Simulation summary

ordered Ge<sub>0.75</sub>Si<sub>0.25</sub> in P6<sub>3</sub>mc
functional: GW (G₀W₀@PBE)
remark: doubtful: the step to a band edge, which was taken from another method's bands, may not hold here
calculated minimum direct band gap: 0.812 eV

rock-salt cesium chloride, -2% biaxial strain in the (001) plane
functional: HSE06@PBE
calculated minimum direct band gap: 6.432 eV
measured: unstrained CsCl (Pm-3m): band gap 8.3 eV

ordered Zr<sub>0.25</sub>Ti<sub>0.75</sub>O<sub>2</sub> in C222, +3% biaxial strain in the (010) plane, other dimensions held
functional: HSE06
calculated minimum direct band gap: 3.482 eV

ordered W<sub>0.25</sub>Mo<sub>0.75</sub>Te<sub>2</sub> in Pmm2
functional: HSEsol
calculated minimum direct band gap: 1.210 eV

ordered Ge<sub>2.5</sub>Si<sub>0.5</sub>N<sub>4</sub> in I-4, -1.2% biaxial strain in the (001) plane
functional: PBE0@PBE
calculated minimum direct band gap: 4.669 eV

MgSnTa<sub>2</sub>O<sub>8</sub> in Amm2, +0.5% biaxial strain in the (010) plane
functional: r2SCAN0
calculated minimum direct band gap: 4.914 eV

ordered MoS<sub>1.5</sub>Te<sub>0.5</sub> in P3m1
functional: rev-vdW-DF2
calculated minimum direct band gap: 0.764 eV

Ba3WS6 in Fm-3m, at 6 GPa
functional: B3LYP
calculated minimum direct band gap: 1.129 eV

ZnCl2 in R-3m, on the lattice of MnCl2
functional: LDA+U
calculated minimum direct band gap: 3.647 eV

MgB2SnO6 in R-3, on the lattice of MgB2TiO6
functional: r2SCAN
calculated minimum direct band gap: 5.116 eV

YLiOS in P3m1
functional: LDA
calculated minimum direct band gap: 2.346 eV

ScY<sub>2</sub>AlO<sub>6</sub> in R3, on the lattice of ScIn2AlO6
functional: PBEsol
calculated minimum direct band gap: 4.755 eV

GaAlBN<sub>3</sub> in P3m1
functional: HSE06@PBE
calculated minimum direct band gap: 4.582 eV

CdI2-type magnesium iodide in P-3m1
functional: HSE06@PBE
calculated minimum direct band gap: 4.742 eV

rhombohedral BiFeO3 in R3c
functional: HSEsol
calculated minimum direct band gap: 3.311 eV
largest single-site spin moment (m<sub>max</sub>): 4.117 μB
measured: ordered moment 3.75 μB (R3c, for Fe)

hexagonal GST-147 in P-3m1, +0.5% biaxial strain in the (0001) plane
functional: LDA
remark: doubtful: the gap is so narrow that the bands may be crossed or inverted
calculated minimum direct band gap: 0.077 eV

LaYAl2O6 in I-42m, -3% uniaxial strain along [001]
functional: r2SCAN
calculated minimum direct band gap: 4.389 eV

BiSb<sub>3</sub>SeTe<sub>5</sub> in Cm, +2.4% biaxial strain in the (010) plane
functional: HSE06@PBE
remark: doubtful: the gap is so narrow that the bands may be crossed or inverted
calculated minimum direct band gap: 0.081 eV

arsenic pentafluoride (AsF<sub>5</sub>) in I4/m
functional: LDA
calculated minimum direct band gap: 3.751 eV

ordered Sn<sub>0.25</sub>Si<sub>0.75</sub>C in P3m1
functional: revTPSS
calculated minimum direct band gap: 2.332 eV

YSb3Te6, sheet
functional: HSE06
calculated minimum direct band gap: 1.602 eV

In3AlSb2As2 in C2, -1.6% biaxial strain in the (100) plane
functional: HSE06
calculated minimum direct band gap: 0.670 eV

ordered InGa<sub>0.5</sub>Al<sub>0.5</sub>O<sub>3</sub> in P-6m2, +2.4% uniaxial strain along [0001]
functional: PBE+D3
calculated minimum direct band gap: 2.100 eV

ordered CsTlBr<sub>0.5</sub>Cl<sub>2.5</sub> in I4mm, -1.2% uniaxial strain along [100]
functional: HSE06@PBE
calculated minimum direct band gap: 1.981 eV